Calculated properties

We ran r²SCAN on ZnBe2MoN4 (space group Pc) and found that its magnetization M is 0.00 μ_B/atom.
When In₆RhCl₃ (space group R3̄c) is calculated with r²SCAN+rVV10, the magnetization M is 0.00 μ_B/atom.
We ran DFT-LDA on B20 cobalt monosilicide (space group P2<sub>1</sub>3) and found that its magnetization M is 0.00 μ_B/atom.
We ran r²SCAN+rVV10 on Au<sub>2</sub>ICl (space group Cmm2) and found that its magnetization M is 0.00 μ_B/atom.
We ran r²SCAN+D4 on silyl bromide (space group P2<sub>1</sub>/c) and found that its magnetization M is 0.00 μ_B/atom.
We ran r²SCAN on BaBeSiO4 (space group F-43m) and found that its magnetization M is 0.00 μ_B/atom.
We ran r²SCAN on NiNb3N2 (space group P-6m2) and found that its magnetization M is 0.00 μ_B/atom.
We ran r²SCANh on cubic BaZrO3 (space group Pm-3m) and found that its magnetization M is 0.00 μ_B/atom.
When Ag<sub>2</sub>CoO<sub>2</sub> (space group P-3m1) is calculated with r²SCAN, the magnetization M is 0.03 μ_B/atom.
When CaB<sub>2</sub>C<sub>4</sub> (space group C2) is calculated with r²SCAN, the magnetization M is 0.00 μ_B/atom.
We ran r²SCAN+rVV10 on Rb<sub>3</sub>Au<sub>3</sub>P<sub>2</sub> (space group R-3m) and found that its magnetization M is 0.00 μ_B/atom.
We ran GGA-PBE on KPtTl<sub>3</sub> (space group Pm-3m) and found that its magnetization M is 0.00 μ_B/atom.
We ran r²SCAN on Ti<sub>2</sub>Ta<sub>4</sub>Ni<sub>2</sub>Si (space group I4/mcm) and found that its magnetization M is 0.00 μ_B/atom.
We ran r²SCAN on MnSbO<sub>4</sub> (space group I4<sub>1</sub>md) and found that its magnetization M is 0.67 μ_B/atom.
We ran r²SCAN on ScMgSi (space group Cmcm) and found that its magnetization M is 0.00 μ_B/atom.
When LuCoZnGa<sub>4</sub> (space group Cmmm) is calculated with r²SCAN, the magnetization M is 0.00 μ_B/atom.